Simulation summary

crystal & space group & functional & remark & result \\
\hline
BeGeAsP & Cc & DFT-r2SCAN & signs depend on the cell's orientation & piezo coefficient d31 0.9 pC/N; piezo coefficient d32 -0.8 pC/N; piezo coefficient d33 0.0 pC/N; piezo coefficient d35 -0.1 pC/N \\
Li6O(PO4)Br & #216 & DFT-r2SCAN & signs depend on the cell's orientation & piezo coefficient d14 14.1 pC/N \\
Zn2SiO4 (zinc orthosilicate) & #122 & DFT-r2SCAN & signs depend on the cell's orientation & piezo coefficient d14 -0.9 pC/N; piezo coefficient d36 12.2 pC/N \\
Rb3Nb(O2)4 (rubidium tetraperoxoniobate) & #121 & DFT-r2SCAN & signs depend on the cell's orientation & piezo coefficient d14 -8.8 pC/N; piezo coefficient d36 -28.1 pC/N \\